Calculated properties

r2SCAN run on C14 Laves phase CaCd2 finished: cell volume per atom = 25 Å3/atom